{"formula": "ScAl7N8", "sg": "Cm", "case": "Pd on Al's site, an ordered alloy, on the 2a site with 4 N neighbours at a mean 1.91 Å", "xc": "HSE06", "distance from the Pd atom to its nearest neighbour, N (charge -1) [Å]": 2.12, "displacement of the Pd atom from the lattice site (charge -1) [Å]": 0.13, "distance from the Pd atom to its nearest neighbour, N (charge -2) [Å]": 2.17, "displacement of the Pd atom from the lattice site (charge -2) [Å]": 0.26, "distance from the Pd atom to its nearest neighbour, N (charge -3) [Å]": 2.21, "displacement of the Pd atom from the lattice site (charge -3) [Å]": 0.41}